Simulation summary

formula	space group	system	theory	remark	result
a-In–Ga–Zn–O with cation ratio In:Ga:Zn = 10:1:1	-	O atom (bonded to 3 In and 1 Zn at 2.03 to 2.21 Å), non-defective cell, melt-quench realization 7	LAK on r²SCAN geometries	such values missed their lab check; a learned potential made the glass	¹⁷O quadrupole coupling constant (C_Q) 1.89 MHz
Ga2O3 (amorphous)	-	O atom (bonded to 4 Ga; 3.67 Å from the defect) at interstitial H (charge -1; as a hydroxyl; nearest metals Ga at 2.4 Å, Ga at 2.5 Å, Ga at 2.7 Å, Ga at 3.3 Å and Ga at 3.3 Å)	LAK on r²SCAN geometries	such values missed their lab check; a learned potential made the glass; metals trap two of the electrons; includes a lasting rearrangement of the glass; the sign means little, as η is near 1	¹⁷O quadrupole coupling constant (C_Q) 1.76 MHz
Mo-site-doped 2H-MoSe2 (P63/mmc) with an atomic ratio Mn/(Mo + Mn) of 4.17% (6.7×10²⁰ cm⁻³)	-	3D bulk layered phase, charge-neutral ordered dopants, undoped r2SCAN+rVV10 cell, mm2 dopant site, no spin-orbit	TASK on r²SCAN+rVV10 geometries	not checked against measurements; another form is close in energy, and other methods may prefer it; the valence band edge is ill-defined	calculated second-lowest majority-spin in-gap impurity band, mean energy above the VBM 0.73 eV; calculated bottom of the second majority-spin impurity band from the bottom of the gap, above the valence-band edge 0.59 eV; calculated upper edge of the second-lowest majority-channel impurity band within the gap, above the valence-band edge 0.85 eV; filled fraction of the second-lowest in-gap impurity band (majority spin) 0.0 %; Mn site projection of the second-lowest spin-majority in-gap defect band 21 %; weight of the second-lowest majority-spin in-gap impurity band on the atoms neighboring Mn 31 %
F + GeH4 → HF + GeH3 (abstraction, gas phase)	-	-	CCSD(T)//ωB97X-D3(BJ)	-	ΔH_rxn at 298 K -205.9 kJ/mol
germanium (100)-(2×1) surface passivated with one OH and one H per dimer, OH groups in a line on one side of the dimer row	-	reaction O-H* + TiCl4 → O-TiCl3* + HCl (first ligand exchange), surface cell area 1.28 nm²	transition-state theory on rev-vdW-DF2//r²SCAN+rVV10	r2SCAN+rVV10 missed its lab check on barriers	log₁₀ of the rate of crossing the barrier from the gas, per free site, in s⁻¹, at p = 1 Torr and T = 300 °C 4.1; log₁₀ of the rate of crossing the barrier from the gas, per free site, in s⁻¹, at p = 1 Torr and T = 400 °C 3.6; log10 of the rate constant in s⁻¹ from the adsorbed state at 100 °C 4.9; log10 of the rate constant in s⁻¹ from the adsorbed state at 200 °C 6.5; log10 of the rate constant in s⁻¹ from the adsorbed state at 300 °C 7.6; log10 of the rate constant in s⁻¹ from the adsorbed state at 400 °C 8.3
RuO2	No. 136	bound B–vacancy pair, with the vacancy on the Ru site,, boron with 3 O in its first coordination shell	PBEsol on rescaled r²SCAN geometries	not checked against measurements; run without spin, though r2SCAN would give the crystal moments	binding energy Eb between the vacancy and the B interstitial (zero-point vibrations omitted, positive if binding is favourable) 2.73 eV; vacancy trap binding energy for the boron interstitial (attraction positive, r2SCAN ZPVE included) 2.73 eV
the aqueous cleavage of the Ti-O bond of Ti(OH)3-OTi(OH)3 (a cluster model of TiO2) by H3PO4	-	no further explicit waters, etchant at 1 mol/L, a path on which the metal first binds the new group	r²SCAN-D4/SMD//B3LYP-D4	this method missed its lab check; the metal has fewer neighbors than in many solids, so may react far more easily than its film; the metal may hold too few waters; ωB97M-V's barriers on metals are below measured ones; forms with a further bridge, which can be much lower, were left out	overall free-energy barrier ΔG‡ (25 °C, largest climb from the reactants or any earlier minimum) 57.8 kJ/mol; base-10 logarithm of the per-bond Eyring rate in s⁻¹ at 25 °C and an etchant concentration of 1 mol L⁻¹ 2.7
Ta4N5	No. 87	Rh hopping between interstitial positions	RPBE on r²SCAN geometries	not checked against measurements	diffusion barrier along [001] 4.09 eV; upper bound on the migration barrier for three-dimensional diffusion 4.18 eV; formation energy of the highest transition state for Rh migration, referenced to bulk Rh 7.20 eV
reaction AlH(CH3)2* → AlH(CH3)* + CH3* on Al-terminated RuAl(100) precovered with 11.2 CO per nm²	-	1.07 nm² surface supercell	r²SCAN+rVV10//rev-vdW-DF2	this method puts whole depositions too far uphill; an adsorbed state may be short-lived; the layer rearranges into a higher form than its reference, and a lower one may exist	energy change of the surface reaction, each species adsorbed on its own 0.49 eV
tetragonal SrTiO3(001) (SrO termination), clean at the outset, carrying 9.9 adsorbed HCl per nm²	-	reaction HCl(g) → HCl(surface, split or whole), surface unit cell of 1.21 nm²	rev-vdW-DF2//r²SCAN+rVV10	not checked against measurements; a rebuilt layer, which a real surface needn't reach	integral reaction energy at this coverage, averaged from zero coverage -1.61 eV; interval-averaged reaction energy (coverage from 7.4/nm² to the current coverage) -1.09 eV
interstitial Ge in organosilicate glass (SiCOH), CH3/Si = 1/3	-	charge q = +1, EF − E_VBM = Eg/2, mean of the per-cell minimum-energy sites	PBEsol on r²SCAN geometries	not checked against measurements; the glass is a bond-switching model	insertion energy relative to bulk Ge 3.17 eV; incorporation energy relative to an isolated Ge atom -0.98 eV
polar orthorhombic (Pca2_1) Hf0.5Zr0.5O2, Sr on 3.12% of cation sites, compensating O vacancies on 1.56% of O sites, uncompensated O vacancies on 1.56% of O sites	-	fully relaxed, one Zr16Hf15SrO62 SQS, uniform switching through the tetragonal P4_2/nmc structure	DFT-PBEsol	not checked against measurements	polarization reversal barrier 52.7 meV per formula unit; energy difference between the reversed and initial states at fixed dopant positions 28.2 meV per formula unit; Ps along c (ΔP/2) 48.9 μC/cm2
substrate-free ZrO2 film 6 cation layers thick, cut parallel to the (100) plane of the antipolar Pbca crystal	-	HF adsorbed on both surfaces at 2 per 27 Å² each, indexed to lattice parameters 10.1, 5.3 and 5.1 Å	r²SCAN+rVV10	not checked against measurements; the bare film is only metastable; sensitive to the arrangement of H	change in ionization potential relative to the bare film (from the bulk VBM, averaged over both surfaces) 0.26 eV
SiCH3* + H* → CH4* + Si* on W(110)	-	-	RPBE//rev-vdW-DF2	only an estimate, as no saddle converged	transition-state energy relative to the separately adsorbed reactants 1.91 eV
Ta3B4	No. 71	-	DFT-r2SCAN	not checked against measurements	a-axis ρ₀λ figure of merit in the constant-mean-free-path approximation 8.86 ×10⁻¹⁶ Ω m²; b-axis ρ₀λ figure of merit in the constant-mean-free-path approximation 11.0 ×10⁻¹⁶ Ω m²; c-axis ρ₀λ figure of merit in the constant-mean-free-path approximation 12.7 ×10⁻¹⁶ Ω m²; ρλ averaged over directions at constant λ 10.6 ×10⁻¹⁶ Ω m²
clean (0001)-oriented α-Al2O3 surface	-	Cl atom (in Cl4Nb; bonded to Nb, and to Al of the surface; one of 2 alike) of reacted NbCl5 (split into Cl4Nb (on Al and O) and Cl (on Al)), adsorbed at an areal density of 0.73/nm²	HSE06 ΔSCF on r²SCAN+rVV10 geometries	not checked against measurements; other products may be lower	EB(Cl 2p3/2) minus mean EB of the 5 Cl bonded to Nb in gaseous NbCl5 -1.34 eV
gaseous CHBr3	-	name: tribromomethane	binary-encounter-Bethe (BEB) theory on G0W0 levels//ωB97X-D3(BJ)	not checked against measurements	total electron-impact ionization cross section Q_ion(100 eV) 14.0 Å²; total electron-impact ionization cross section Q_ion(200 eV) 10.5 Å²; total electron-impact ionization cross section Q_ion(500 eV) 5.88 Å²; total electron-impact ionization cross section Q_ion(1000 eV) 3.49 Å²
β-ZrF4(100) with one extra ZrF4 unit	-	ligand transfer F* + Si(CH3)3(NMe2) → NMe2* + SiF(CH3)3, which hands NMe2 to the added Zr atom (originally bonded to 6 F), surface unit cell of 1.54 nm²	r²SCAN+rVV10	not checked against measurements	adsorption energy of the unreacted molecule (negative = exothermic) -1.45 eV; ΔEr from isolated reactants to desorbed products -0.19 eV; reaction energy from the separated reactants to the adsorbed products, before desorption -1.19 eV; E_des of the gaseous product 1.00 eV; ΔE_rxn (separated reactants → separated products, lowest-energy surface configuration found) -0.36 eV
clean (110) surface of molybdenum	-	surface Mo atom (bonded to 10 Mo, and to 2 C of the adsorbate; level with the adsorbate-free surface's top heavy atom; one of 2 alike) beside intact adsorbed MgCp2, adsorbed at an areal density of 0.89/nm²	RPBE ΔSCF on r²SCAN+rVV10 geometries	its lab check passed, but had no case like this; partly dissociated, with a bond stretched by over 18%	Mo 3d5/2 binding energy (referenced to the Fermi level, calibrated to one measured line) 227.63 eV; Mo 3d5/2 chemical shift referenced to the substrate's own Mo 3d5/2 line -0.27 eV
a-In–Ga–Zn–O with cation ratio In:Ga:Zn = 3:2:1	-	O atom (bonded to 2 In and 2 Ga; 2.73 Å from the defect) at an O vacancy holding two H (charge +2; as one H on metal and a hydroxyl; the missing O was bonded to 2 In, 1 Ga and 1 Zn; nearest metals Zn at 1.8 Å, Ga at 1.9 Å, In at 2.8 Å, In at 2.8 Å and In at 3.2 Å)	DFT-r2SCAN	not checked against measurements; a learned potential made the glass; without the cell's charged background, about 0.2 eV higher per unit of positive charge; with the core hole its sign may differ	initial-state O 1s binding energy relative to the average for oxygen in the defect-free film 0.66 eV; initial-state contribution to the O 1s binding energy shift, referenced to the same atom with no defect present 0.28 eV
protonolysis reaction Ga(CH3)3 + CH3C(O)OH → Ga(CH3C(O)O)(CH3)2 + CH4 in the gas phase	-	-	PW6B95-D3(BJ)//ωB97X-D3(BJ)	-	ΔH_rxn at 298 K -162.9 kJ/mol
the aqueous cleavage of the Al-P bond of AlCl2(H2O)-PH2 (a cluster model of AlP) by OH⁻	-	3 further explicit waters, etchant at 1 mol/L, hydrolysis	LC-ωPBE-D3(BJ)/SMD//B3LYP-D4	this method missed its lab check; includes the metal's uptake of water; the metal may hold too few waters	G_rel of the reactant complex (RC) at 25 °C, with the infinitely separated reactants set to zero -74.7 kJ/mol; G_rel(TS) referenced to separated reactants, Al-P bond cleavage plus H transfer, 25 °C -19.8 kJ/mol; product-complex free energy at 25 °C, referenced to the free reactants -145.5 kJ/mol
H_i near a-SiO2 on β-Ga2O3(010)	-	0.6 Å deep in the amorphous SiO2 measured from interface #2, number of bonds: 1 to O for charge +1 e, 1 to Ga for charge -1 e	DFT-HSE06	one site in one model; a metastable level; this method missed its lab check	vertical level above valence band of β-Ga2O3 (charge 0 to -1) 3.34 eV; E(q = -1, geometry of q = 0) − E(q = -1, relaxed geometry) 1.59 eV; ΔQ (0/-1) 6.2 amu^½ Å
CH3O* on Ru(0001) with C5H5 preadsorbed at 1.9 nm⁻²	-	1.59 nm² surface supercell	optB88-vdW//rev-vdW-DF2	the same calculation in rev-vdW-DF2 missed its lab check on clean surfaces; the clean surface's cell may differ in width	shift in adsorption energy vs. the clean surface (positive if weaker) 0.11 eV